Calculations on Cu substituting for Fe in LiFeP (P4/nmm) (1 in 8) with BLYP yield an electronic DOS in a window of about ±0.4 eV centered on the Fermi energy of 0.398 states/eV per atom.

Calculations on HfTaSi2 (R-3m) with DFT (PBE) yield an electronic DOS in a window of about ±0.4 eV centered on the Fermi energy of 0.470 states/eV per atom.

With DFT (PBE), we obtain for a selenium-for-nitrogen substitution in HfZrCN (P3m1) (1 of 9 replaced) an electronic DOS in a window of about ±0.4 eV centered on the Fermi energy of 0.315 states/eV per atom.

With DFT (PBE), we obtain for a neutral native aluminum interstitial in AgCd2AlTe4 (Pmm2) (supercell size: 32 atoms) an electronic DOS in a window of about ±0.4 eV centered on the Fermi energy of 0.111 states/eV per atom.

With r2SCAN+rVV10, we obtain for a hydrogen-for-oxygen substitution (site 1 of 5) in SnWO5 (Pmma) (H doping level: 10%) an electronic DOS in a window of about ±0.4 eV centered on the Fermi energy of 0.130 states/eV per atom.

Calculations on Cr substituting for Nb in TiNbCo4 (F-43m) (1 in 4) with DFT (PBE) yield an electronic DOS in a window of about ±0.4 eV centered on the Fermi energy of 1.511 states/eV per atom, a DOS spin polarization near EF of -8.82 % and a largest on-site spin moment of 2.514 μ_B.

Calculations on an arsenic-for-carbon substitution in Si7C (P-43m) (1 of 4 replaced) with DFT (PBEsol) (remark: doubtful) yield an electronic DOS in a window of about ±0.4 eV centered on the Fermi energy of 0.115 states/eV per atom.

Calculations on a neutral sulfur-on-platinum antisite defect (next to 6 S) in PtSTe (P-3m1) (supercell size: 24 atoms) with PBE+D3(BJ) yield an electronic DOS in a window of about ±0.4 eV centered on the Fermi energy of 0.365 states/eV per atom.

Calculations on a neutral aluminum vacancy (site 5 of 6) in TiTa2NbAl12 (Pmmm) (supercell size: 32 atoms) with DFT (PBEsol) yield an electronic DOS in a window of about ±0.4 eV centered on the Fermi energy of 0.373 states/eV per atom.

With DFT (PBE), we obtain for Ta substituting for Hf (next to 6 C) in Hf4C3N (Pm-3m) (1 in 16) an electronic DOS in a window of about ±0.4 eV centered on the Fermi energy of 0.198 states/eV per atom.

With DFT (PBE), we obtain for a neutral Si vacancy (site 1 of 2) in Pd2Si (P31m) (27-atom cell) an electronic DOS in a window of about ±0.4 eV centered on the Fermi energy of 0.343 states/eV per atom.

With DFT (PBE), we obtain for Zr substituting for Sc in ScS (Immm) (under -0.75% of biaxial strain in the (110) plane, 25% Zr) an electronic DOS in a window of about ±0.4 eV centered on the Fermi energy of 0.546 states/eV per atom.

With rev-vdW-DF2, we obtain for neutral interstitial copper in MoTaS4 (P-6m2) (supercell size: 24 atoms) an electronic DOS in a window of about ±0.4 eV centered on the Fermi energy of 0.258 states/eV per atom.

With DFT (PBEsol), we obtain for a neutral Sn vacancy in MgCu4Sn (F-43m) (24-atom cell) an electronic DOS in a window of about ±0.4 eV centered on the Fermi energy of 0.327 states/eV per atom.

With DFT (PBE), we obtain for a cadmium-for-copper substitution (site 1 of 2) in permingeatite (Cu3SbSe4) (Cd doping level: 8.33%) (remark: doubtful: the average over energy may be far from the value at the Fermi level itself, and can even change the other way) an electronic DOS in a window of about ±0.4 eV centered on the Fermi energy of 0.431 states/eV per atom.

Calculations on a phosphorus-for-silicon substitution in Si4GeC3 (P-43m) (P doping level: 25%) with DFT (PBE) yield an electronic DOS in a window of about ±0.4 eV centered on the Fermi energy of 0.145 states/eV per atom.

With WC, we obtain for L12 LaSn3 (Pm-3m) an electronic DOS in a window of about ±0.4 eV centered on the Fermi energy of 0.559 states/eV per atom.

With DFT (PBE), we obtain for a neutral antimony vacancy in BaCd2Sb2 (P-3m1) (supercell size: 30 atoms) an electronic DOS in a window of about ±0.4 eV centered on the Fermi energy of 0.135 states/eV per atom.

Calculations on C11b HfPd2 with DFT (PBE) yield an electronic DOS in a window of about ±0.4 eV centered on the Fermi energy of 0.540 states/eV per atom.

With r2SCAN meta-GGA, we obtain for a neutral chlorine vacancy in Rb2SbCl6 (Fm-3m) (supercell size: 36 atoms) an electronic DOS in a window of about ±0.4 eV centered on the Fermi energy of 0.194 states/eV per atom.

With r2SCAN meta-GGA, we obtain for W substituting for Mo in WC-type MoN (P-6m2) (25% W) an electronic DOS in a window of about ±0.4 eV centered on the Fermi energy of 0.535 states/eV per atom.

With DFT (PBE), we obtain for ScHfCu2 (P4/mmm) an electronic DOS in a window of about ±0.4 eV centered on the Fermi energy of 0.985 states/eV per atom.

Calculations on a tantalum-for-titanium substitution (8-fold site) in Ti7Nb3Si6 (P-62m) (Ta doping level: 14.3%) with SCAN yield an electronic DOS in a window of about ±0.4 eV centered on the Fermi energy of 0.758 states/eV per atom.

Calculations on BaSi6 (Cmcm) with DFT (PBE) yield an electronic DOS in a window of about ±0.4 eV centered on the Fermi energy of 0.303 states/eV per atom.

With DFT-LDA, we obtain for a selenium-for-arsenic substitution (8-fold site) in CsCu4As3 (P4/mmm) (1 of 12 replaced) an electronic DOS in a window of about ±0.4 eV centered on the Fermi energy of 0.523 states/eV per atom.

With DFT (PBEsol), we obtain for In substituting for Ti in Sr2TiFeO6 (P4/mmm) (1 in 4) an electronic DOS in a window of about ±0.4 eV centered on the Fermi energy of 0.119 states/eV per atom, a DOS spin polarization near EF of -32.32 %, a total spin magnetic moment of the cell of 13.93 μ_B and a largest on-site spin moment of 2.559 μ_B.

Calculations on a neutral copper vacancy in CuInSn2O6 (R3) (supercell size: 40 atoms) with DFT (PBE) yield an electronic DOS in a window of about ±0.4 eV centered on the Fermi energy of 0.199 states/eV per atom.

Calculations on a neutral aluminum-on-calcium antisite defect in C15 CaAl2 (Fd-3m) (supercell size: 24 atoms) with DFT-LDA yield an electronic DOS in a window of about ±0.4 eV centered on the Fermi energy of 0.498 states/eV per atom.

Calculations on a neutral barium vacancy in BaHg (Pm-3m) (supercell size: 32 atoms) with SCAN yield an electronic DOS in a window of about ±0.4 eV centered on the Fermi energy of 0.775 states/eV per atom.

Calculations on ZrPtGe2 (Pmma) with DFT-LDA yield an electronic DOS in a window of about ±0.4 eV centered on the Fermi energy of 0.499 states/eV per atom.

With DFT (PBEsol), we obtain for Ru2Fe4Co5Ni (I4/mmm) an electronic DOS in a window of about ±0.4 eV centered on the Fermi energy of 1.272 states/eV per atom, a DOS spin polarization near EF of -8.74 % and a largest on-site spin moment of 2.371 μ_B.

Calculations on Sn3Ge2Si (P3m1) with DFT (PBEsol) yield an electronic DOS in a window of about ±0.4 eV centered on the Fermi energy of 0.130 states/eV per atom.